DFT results

MgCdS2 [Pna21] by r²SCAN+rVV10 → shear modulus 18 GPa, modulus of elasticity 49 GPa
cubic Fe4GaS8 [F-43m, no. 216] by DFT-PBEsol → shear modulus 43 GPa, modulus of elasticity 112 GPa
cubic Zr3MnRuAlO [F-43m, no. 216] by DFT (r2SCAN) → shear modulus 92 GPa, modulus of elasticity 230 GPa
cubic TiVN2 [Fd-3m, no. 227] by DFT (r2SCAN) → shear modulus 183 GPa, modulus of elasticity 446 GPa
Hf2V [P-3m1] by r²SCAN+D4 → shear modulus 45 GPa, modulus of elasticity 118 GPa
trigonal Zr3N [P-31m, no. 162] by DFT (r2SCAN) → shear modulus 78 GPa, modulus of elasticity 194 GPa
cubic FeCo2Zn [Fm-3m, no. 225] by DFT (r2SCAN) → shear modulus 70 GPa, modulus of elasticity 185 GPa
monoclinic Hf5MoN6 [C2/m, no. 12] by DFT (r2SCAN) → shear modulus 148 GPa, modulus of elasticity 379 GPa
triclinic NaTlRhMo2O3(PO4)3 [P-1, no. 2] by r²SCAN+U → shear modulus 61 GPa, modulus of elasticity 158 GPa
orthorhombic TaPtCu [Pnma, no. 62] by DFT (r2SCAN) → shear modulus 68 GPa, modulus of elasticity 185 GPa
monoclinic (H3O)Fe2O(AsF6)3F2 [C2/m, no. 12] by r²SCAN+U+rVV10 → shear modulus 6 GPa, modulus of elasticity 14 GPa
LiFe6P4 [P-6m2] by DFT (r2SCAN) → shear modulus 87 GPa, modulus of elasticity 211 GPa